We ran HISS on Fe3B (triiron boride) in Pnma and found that its magnetization M is 1.9 μB/atom.
We ran HSE06 on InMn2PbPd4 in R-3m and found that its magnetization M is 1.2 μB/atom.
We ran PBEsol on B2Fe2Hf in I4/mmm (under biaxial strain of +1.5% in the (001) plane, other dimensions fixed) and found that its magnetization M is 0.0 μB/atom.
When MgMn2NbO6 in P1 is calculated with r²SCAN, the magnetization M is 0.1 μB/atom.
When Li2MnSe4Si in I-42m (biaxially strained by +1.5% in the (001) plane) is calculated with MS2, the magnetization M is 0.6 μB/atom.
We ran HSE06 on beta-Cl3CrRb and found that its magnetization M is 0.8 μB/atom.
We ran TM on Ag5Cr in Cmmm and found that its magnetization M is 0.7 μB/atom.
When BaMoSe3 in P63/mmc (external pressure of 2 GPa) is calculated with HSE06, the magnetization M is 0.3 μB/atom.
We ran WC on BaPbMnZn2As2O2 in I4mm and found that its magnetization M is 0.5 μB/atom.
We ran r²SCAN+rVV10 on CrFeV2 in Fm-3m (at the lattice parameters of V2MoFe) (remark: doubtful) and found that its magnetization M is 0.1 μB/atom.
When HfTe6VZr in Cm (AFM stacking of FM (110) layers) is calculated with rVV10, the magnetization M is 0.0 μB/atom.
When YTi2BiO6 in I4mm is calculated with WC, the magnetization M is 0.2 μB/atom.
When Co4FeGa2Mn in R3m (under biaxial strain of +3.6% in the (11-20) plane, other dimensions fixed) is calculated with PBEsol, the magnetization M is 1.2 μB/atom.
When Co3Ni2PdPt2 in Pmmm ([001] axis strained uniaxially by -1.2%) is calculated with rSCAN, the magnetization M is 1.1 μB/atom.
We ran OFR2 on CFe6N2 in P-31m and found that its magnetization M is 1.0 μB/atom.
We ran BLYP on Al2Co3Cu in P4/mmm and found that its magnetization M is 0.2 μB/atom.
We ran optB88-vdW on Al4Co2IrNi in Pmm2 and found that its magnetization M is 0.1 μB/atom.
We ran rVV10 on VSn4Te10 in P-3m1 and found that its magnetization M is 0.1 μB/atom.
When CrBr2 (chromium(II) bromide) in Cmc21 is calculated with r²SCAN+D3(BJ) (remark: not the ground state), the magnetization M is 1.3 μB/atom.
When AlFeSn in I4mm is calculated with MGGAC, the magnetization M is 0.3 μB/atom.
When FeNiPdPt in Pmm2 is calculated with PBEsol, the magnetization M is 1.2 μB/atom.
When O2RbSm in R-3m is calculated with r²SCAN, the magnetization M is 1.2 μB/atom.
When S6Se4Ti4V in P3m1 (at the lattice parameters of VSn4S6Se4) is calculated with rVV10, the magnetization M is 0.1 μB/atom.
We ran PBEsol+U on Sr3Fe3Si2NbO14 in P321 (spins up-up-down) and found that its magnetization M is 0.2 μB/atom.